## Fr$_4$HfTe$_4$ (110) surface (I$\bar{4}$2m, no. 121), film thickness 5.5 Å
DFT (PBEsol) results
surface energy γ: 0.18 J m⁻²

## Ge$_2$BiSb$_3$Te$_8$ (Pm, no. 6)
MACE-MPA-0 (machine-learned potential) results
remark: doubtful: it includes the strain energy of another functional's geometry
E$_f$: -0.16 eV/atom

## VIr$_8$ (100) surface (I4/mmm, no. 139), film thickness 8.1 Å
optB88-vdW results
remark: doubtful: it includes the strain energy of another functional's geometry
surface energy γ: 3.25 J m⁻²

## Cu$_2$InBi$_2$Se$_2$O$_4$ (I4/mmm, no. 139), substitutional tungsten on the bismuth site (W$_{Bi}$), 1 in every 8 substituted
r2SCAN+rVV10 results
a: 3.825 angstrom
c lattice constant: 24.09 angstrom
⟨d⟩ from the doped site to its 4 NNs: 1.880 angstrom
volume change per atom: -1.016 %